Simulation summary

Be3ZnSeTe3 (Pm, #6) (-2% biaxial strain parallel to (100)) was studied in DFT-HSE06, where its theoretical smallest direct gap equals 2.132 eV, its energy difference ΔE with respect to the unstrained lattice equals 8.175 meV/atom and its ⟨σ_∥⟩ (tension positive) equals -2.992 GPa. Rb2TeO2F4 (C2/m, #12) was studied in DFT-r2SCAN, where its length of lattice vector a equals 10.48 Å, its b equals 5.958 Å, its length of lattice vector c equals 4.873 Å, its density ρ equals 4.439 g/cc, its mean distance to the closest neighbouring atom equals 2.129 Å and its lattice angle β of the conventional cell equals 92.32 °. Sc2AlN3 (I4/mmm, #139) was studied in PBE0, where its theoretical band gap equals 2.0 eV. Within RS-DDH, CsKRb2Mg4P4 (I4mm, #107) is found to have a theoretical smallest direct gap of 2.648 eV. Within TM, MnZn2CoSe4 (P-42m, #111) (+1.5% strain along [001], no Poisson relaxation) is found to have a magnetic moment per atom of 1.0 μB per atom. Within PET-OMat-S (machine-learned potential), KAuC2 (P4_2/mmc, #131) (+2.4% biaxial strain parallel to (001)) is found to have an energy difference ΔE with respect to the unstrained lattice of 17.36 meV/atom and a ⟨σ_∥⟩ (tension positive) of 4.203 GPa. Within DFT-PBEsol, Co2Cu2Al (I4/mmm, #139) is found to have a magnetic moment per atom of 0.3 μB per atom. Within PET-OMAD-S (machine-learned potential), MgHg4SSe4 (R3m) is found to have an elastic stiffness constant C44 of 11.30 GPa, an isotropic Poisson ratio (VRH) of 0.380, a longitudinal acoustic velocity (polycrystalline average) of 3.089 km/s, a v_t (polycrystal) of 1.360 km/s and a Debye temperature from elastic constants of 151.4 K. Within RPA@r2SCAN, NaAsH2 (Cm, #8) (remark: doubtful: it includes the strain energy of another functional's geometry) is found to have a formation enthalpy of -0.2 eV/atom. TlNbOBr4 (C2, #5) (+5.4% shear deformation between [010] and [100]) was studied in SCAN0, where its theoretical band gap equals 2.7 eV. ε-tricobalt nitride (-0.75% [0001] uniaxial strain) was studied in DFT-PBEsol (remark: without LO-TO splitting), where its highest phonon wavenumber at q = 0 (without LO–TO splitting) equals 595 cm-1. Within HSE06+D3(BJ), SnPtS2Se2 (C2/m, #12) (-0.8% [001] uniaxial strain) is found to have an average volume per atom of 22 Å3/atom. Within DFT-PBEsol, In5P2As3 (Cm, #8) (under an applied pressure of 1.5 GPa) (remark: without LO-TO splitting) is found to have a highest phonon wavenumber at q = 0 (without LO–TO splitting) of 324 cm-1. CsLuGaF7 (Amm2) was studied in HSE06+BSE (remark: doubtful), where its binding energy of the first direct exciton equals 1.632 eV and its n(589 nm) with excitonic effects equals 1.622. Within HSEsol, TiWTaC3 (Imm2, #44) is found to have a mean density of states in a window of roughly ±0.2 eV centred on E_F of 0.279 states/eV per atom. Within r2SCAN+D3(BJ), Hf3ZrS2Se4Te2 (Cm, #8) is found to have a formation enthalpy of -1.5 eV/atom.